{"compound": "amorphous Al2O3 with 7.2 OH per nm²", "system": "reaction [C5H7O2]* + MoOF4 → F* + [C5H7O2]MoOF3* at a full inhibitor layer of acetylacetone (enol) (bound by Hacac + OH* → C5H7O2* + H2O; 3.6 per nm²), less one molecule per cell,, 1.11 nm² cell", "method": "r²SCAN+rVV10", "remark": "one patch of a glass that a learned potential made; the slab has a lower form", "length of the reacting Mo–O bond in the transition-state structure [Å]": 2.35, "length of the reacting F–Al bond in the transition-state structure [Å]": 2.55, "length of the reacting Mo–F bond in the transition-state structure [Å]": 2.07}